First-principles data

compound; system; functional; remark; result
fluorinated wurtzite ZnO(10-10) (F coverage 11.9 nm⁻²); "F atom (in F5Mo; bonded to Mo, and to Zn of the surface; F-Mo 2.09 Å, F-surface Zn 1.91 Å) of reacted MoF6 (split into F5MoO (with O from the slab, on Zn) and F (on Zn)), coverage 0.75 per nm²"; r2SCAN on r2SCAN+rVV10 geometries; "the surface is metastable, as it has a lower form; other products may be lower"; "ground-state QTAIM charge of F -0.72 e; q_Bader(F) with the core hole (hole charge included) 0.00 e; adsorbate Bader electron gain in the core-hole state (overstates charge transfer) 0.30"
fluorinated m-HfO2(-111) at a coverage of 18.3 F atoms nm⁻²; "surface F atom (bonded to Hf; 0.5 Å below the adsorbate-free surface's top heavy atom) beside intact adsorbed trisilylamine, coverage 0.76 per nm²"; r2SCAN on r2SCAN+rVV10 geometries; "the surface is metastable, as it has a lower form; a bond of the surface opens"; "ground-state QTAIM charge of F -0.68 e; q_Bader(F) with the core hole (hole charge included) 0.04 e"